According to harmonic transition-state theory on rev-vdW-DF2, the surface reaction MoO((CH3)3CN)(ads) → Mo((CH3)3CN)(ads) + O(ads) on Mo(110) (remark: this method missed its lab check on barriers; a bond is so stretched that an adsorbate may be little more than its pieces; a ligand is bound by another atom than usual; the saddle has no imaginary mode on a rigid slab; the barrier may be too low, as DFT didn't follow the whole path; an earlier saddle may be higher) has a log10 of the backward rate constant in site⁻¹ s⁻¹ at 300 °C and unit coverages of 7.8.
According to HSE06 on r2SCAN geometries, a Zn atom (bonded to 4 O; 3.57 Å from the defect) at interstitial H (charge -1; as H on metal; nearest metals In at 1.8 Å, In at 2.0 Å, Ga at 3.0 Å, Ga at 3.0 Å and In at 3.1 Å) in amorphous InGaZnO4 (remark: such values missed their lab check; a learned potential made the glass; usually not the lowest form at this charge; includes a lasting rearrangement of the glass) has a nuclear quadrupole coupling constant C_Q of ⁶⁷Zn of 16.5 MHz.
At the r2SCAN-D4//PBE0-D3(BJ) level, the gas-phase reaction Mo(NEtMe)4 → MoH(NEtMe)3 + MeN=CHMe (remark: not checked against measurements; a ground state's spin is unsure) shows a ΔH_rxn at 298 K of 142.8 kJ/mol.
According to r2SCAN (VASP), Ti on Si's site at the single Shockley stacking fault (3,1) on (0001) in SiC (P63mc) (4H polytype, Zhdanov numbers counted towards the Si face, charge 0, relative to its cubic site in the bulk) (remark: not checked against measurements) has a relative energy of the site in a cubic-stacked layer 0.9 Å from the fault centre towards the anion-terminated face of 0.102 eV, a relative energy of the site with local hexagonal stacking 1.6 Å from the fault midplane on the cation-face side of 0.087 eV, a relative energy of the site in a cubic-stacked layer 3.5 Å from the fault centre towards the anion-terminated face of 0.006 eV, a relative energy of the site with local hexagonal stacking 4.1 Å from the fault midplane on the cation-face side of -0.009 eV and a relative energy of the site with local hexagonal stacking 14.2 Å from the fault midplane on the cation-face side of 0.111 eV.